Computed values

BeZn2STe2 [P63mc] was studied in r2SCAN+rVV10+SOC (remark: doubtful: it includes the strain energy of another functional's geometry), where its E_form equals -0.63 eV/atom.
Au3Cu2 [C2/m] was studied in DFT-HSE06 (remark: doubtful: it includes the strain energy of another functional's geometry), where its E_form equals -0.05 eV/atom.
Within PET-OMat-S (machine-learned potential), Mg2Zn2S3Se [P4/mmm] is found to have an E_form of -0.90 eV/atom.
Within DFT-PBEsol, SrMgSe2 [R-3m] is found to have an E_form of -1.63 eV/atom.
Within MACE-MPA-0 (machine-learned potential), Ni6AuZn5 [P2/m] is found to have an E_form of -0.19 eV/atom.
Within WC, K3ZnH5 [I4/mcm] (remark: doubtful: it includes the strain energy of another functional's geometry) is found to have an E_form of -0.25 eV/atom.
Within AM05, ZrMoSi [Pnma] (remark: doubtful: it includes the strain energy of another functional's geometry) is found to have an E_form of -0.79 eV/atom.
Within DFT (LDA), PtPd3Te2Se6 [P1] (remark: doubtful: it includes the strain energy of another functional's geometry) is found to have an E_form of -0.36 eV/atom.
Within DFT-r2SCAN, Zr4Pd2Bi5Sb [Fmm2] is found to have an E_form of -0.43 eV/atom.
Within N12, ordered PdPtNi2Si0.5Ge1.5 [Pm] (remark: doubtful: it includes the strain energy of another functional's geometry) is found to have an E_form of -0.65 eV/atom.
Within r2SCAN+D3(BJ), Cd3In2O6 [R3m] is found to have an E_form of -1.46 eV/atom.
Sc3PdCu2Zn3 [P-62m] was studied in DFT-PBEsol, where its E_form equals -0.43 eV/atom.
InGa2Te4 [I-42m] was studied in DFT-PBEsol, where its E_form equals -0.21 eV/atom.
V2MoGe2 [P4/mbm] was studied in TM, where its E_form equals -0.29 eV/atom.
Within DFT-PBEsol, CuIrS2 [C2/m] is found to have an E_form of -0.30 eV/atom.
Within SevenNet-l3i5 (machine-learned potential), LuPd2Si [Pnma] is found to have an E_form of -0.99 eV/atom.
Within OFR2, Pd2Zn5 [P4/mbm] (remark: doubtful: it includes the strain energy of another functional's geometry) is found to have an E_form of -0.31 eV/atom.
MgTl2Cl4 [C2/m] was studied in DFT-HSE06, where its E_form equals -1.47 eV/atom.
Within DFT-PBEsol, RbCdInI6 [P312] is found to have an E_form of -0.92 eV/atom.
Zr2MoGe2 [P4/mbm] was studied in PET-OMat-S (machine-learned potential), where its E_form equals -0.67 eV/atom.
Lu8CNO6 [Fm-3m] was studied in DFT-r2SCAN, where its E_form equals -2.63 eV/atom.
Bi2In3SbTe9 [Cm] was studied in rVV10, where its E_form equals -0.21 eV/atom.
Within DFT (LDA), TaWAu [P4/nmm] (remark: doubtful: it includes the strain energy of another functional's geometry) is found to have an E_form of -0.05 eV/atom.
Fe2Al [I41/amd] was studied in DFT-r2SCAN, where its E_form equals -0.18 eV/atom.
V5CrPd2 [P-4m2] was studied in SevenNet-l3i5 (machine-learned potential), where its E_form equals -0.11 eV/atom.
Ru2Ni3Al3Si2 [Amm2] was studied in DFT-PBEsol, where its E_form equals -0.67 eV/atom.
Pd3V2S8 [P-3m1] was studied in mBEEF (remark: doubtful: it includes the strain energy of another functional's geometry), where its E_form equals -0.65 eV/atom.
Within rev-vdW-DF2, SbAsSe4 [Cm] is found to have an E_form of -0.14 eV/atom.
Ag3Hg2In3Te6Se2 [P1] was studied in r2SCAN+D4, where its E_form equals -0.33 eV/atom.
SrCa2Al [P4mm] was studied in DFT-r2SCAN, where its E_form equals -0.09 eV/atom.
VSnS2Se2 [Pm] was studied in r2SCAN+D3(BJ), where its E_form equals -0.65 eV/atom.
Ti6CoNi2Pd3 [Cmmm] was studied in r2SCAN+rVV10, where its E_form equals -0.42 eV/atom.